Computed values

| Crystal | Symmetry | Theory | ΔHf [eV per atom] |
|---|---|---|---|
| La₆P₅Te | C2/m | r2SCAN+rVV10 | -1.9 |